formula & space group & system & theory & remark & result \\
\hline
Sc2Pt3Al & R-3m & - & DFT-LDA & - & DOS near E$_{F}$ (about ±0.4 eV) 0.607 states/eV per atom \\
RuPtNi$_{2}$Al$_{4}$ & #123 & Ag-for-Pt substitution, 1 in 4 & hybrid DFT (HSE06) & - & DOS near E$_{F}$ (about ±0.4 eV) 0.294 states/eV per atom \\
ScRu2Ge2 & I4/mmm & neutral Ge vacancy, 25-atom cell & r2SCAN+SOC & - & DOS near E$_{F}$ (about ±0.4 eV) 0.534 states/eV per atom \\
NbMo$_{3}$Fe$_{8}$ & #156 & Ni-for-Fe substitution (site 4 of 4), 1 in 24 & DFT (PBEsol) & doubtful: the cells may be in different spin or electronic states, so their differences needn't come from the stated change & DOS near E$_{F}$ (about ±0.4 eV) 1.277 states/eV per atom; electron spin polarization in an energy window around E$_{F}$ 5.00 %; total magnetic moment per cell 13.6 μB; largest atomic spin magnetic moment 1.089 μB \\
NiAgCu$_{2}$Al$_{6}$ & #8 & neutral Al vacancy defect (site 5 of 6), 30-atom cell & r2SCAN+rVV10 & - & DOS near E$_{F}$ (about ±0.4 eV) 0.210 states/eV per atom \\
Co$_{11}$Pb$_{4}$Si & #221 & - & DFT-LDA & - & DOS near E$_{F}$ (about ±0.4 eV) 1.357 states/eV per atom; electron spin polarization in an energy window around E$_{F}$ -61.64 %; C11 178.3 GPa; C12 187.4 GPa; C44 31.39 GPa; highest Γ-point phonon frequency of the simulation cell 273.9 cm-1 \\
ZrSc$_{3}$N$_{4}$ & #221 & P-for-N substitution (next to 6 Sc), 1 in 16 & DFT (PBEsol) & - & DOS near E$_{F}$ (about ±0.4 eV) 0.157 states/eV per atom \\
HfTaNbC$_{3}$ & #156 & - & DFT (PBEsol) & - & DOS near E$_{F}$ (about ±0.4 eV) 0.409 states/eV per atom \\
RhCo$_{8}$ & #139 & neutral Co vacancy defect (next to 10 Co and 2 Rh), 27-atom cell & DFT (PBEsol) & - & DOS near E$_{F}$ (about ±0.4 eV) 1.197 states/eV per atom; electron spin polarization in an energy window around E$_{F}$ -49.57 %; total magnetic moment per cell 41.32 μB; largest atomic spin magnetic moment 1.828 μB \\
SnGeSe$_{3}$ & #162 & - & MS-B86bl & - & DOS near E$_{F}$ (about ±0.4 eV) 0.348 states/eV per atom \\
Sr$_{2}$MnCu$_{3}$Ge$_{4}$ & #21 & Ba-for-Sr substitution, 1 in 6 & DFT (r2SCAN) & - & DOS near E$_{F}$ (about ±0.4 eV) 0.396 states/eV per atom; electron spin polarization in an energy window around E$_{F}$ 13.39 %; total magnetic moment per cell 9.911 μB; largest atomic spin magnetic moment 3.824 μB \\
Ca$_{2}$Pt$_{2}$Sn & #12 & In-for-Sn substitution, 1 in 6 & DFT (r2SCAN) & - & DOS near E$_{F}$ (about ±0.4 eV) 0.438 states/eV per atom \\
SnGe$_{13}$ & #1 & neutral Sn self-interstitial, 28-atom cell & hybrid DFT (HSE06) & doubtful: a label or description may not fit the structure that was computed & DOS near E$_{F}$ (about ±0.4 eV) 0.102 states/eV per atom \\
Hf2ZrC2N & P-3m1 & - & hybrid DFT (HSE06) & - & DOS near E$_{F}$ (about ±0.4 eV) 0.127 states/eV per atom \\
1T-NbSe$_{2}$ & #164 & - & rev-vdW-DF2 & - & DOS near E$_{F}$ (about ±0.4 eV) 0.546 states/eV per atom \\
Ti$_{2}$WCo & #123 & neutral Ti vacancy defect, 32-atom cell & DFT (r2SCAN) & - & DOS near E$_{F}$ (about ±0.4 eV) 0.778 states/eV per atom; electron spin polarization in an energy window around E$_{F}$ 10.90 %; largest atomic spin magnetic moment 1.229 μB \\
ordered Ta$_{0.4}$Nb$_{0.6}$Ru & #10 & Hf-for-Ta substitution, 1 in 6 & optB88-vdW & - & DOS near E$_{F}$ (about ±0.4 eV) 0.631 states/eV per atom \\
La$_{2}$Pt$_{3}$InSi$_{4}$ & #115 & neutral La vacancy defect, 30-atom cell & r2SCAN+D3(BJ) & - & DOS near E$_{F}$ (about ±0.4 eV) 0.331 states/eV per atom \\
gamma-Ti$_{3}$O$_{5}$ & - & Si-for-Ti substitution (site 1 of 2), 1 in 12 & MGGAC & - & DOS near E$_{F}$ (about ±0.4 eV) 0.557 states/eV per atom \\
Ni$_{6}$Au$_{2}$Cu$_{2}$In$_{5}$ & #156 & Fe-for-Ni substitution (site 2 of 6), 1 in 18 & DFT (r2SCAN) & - & DOS near E$_{F}$ (about ±0.4 eV) 0.551 states/eV per atom; electron spin polarization in an energy window around E$_{F}$ -7.01 %; total magnetic moment per cell 3.365 μB; largest atomic spin magnetic moment 3.112 μB \\
Nb$_{2}$Ru$_{2}$Au & #127 & Pt-for-Au substitution, 1 in 6 & mBEEF & - & DOS near E$_{F}$ (about ±0.4 eV) 0.575 states/eV per atom \\
Hf$_{2}$MoPd & #225 & - & DFT (r2SCAN) & - & DOS near E$_{F}$ (about ±0.4 eV) 0.460 states/eV per atom \\
PtCu3 & Pm-3m & Au substituting for Pt, 1 in 8 & OFR2 & - & DOS near E$_{F}$ (about ±0.4 eV) 0.417 states/eV per atom \\
LuPtSn & #157 & - & HISS & - & DOS near E$_{F}$ (about ±0.4 eV) 0.265 states/eV per atom \\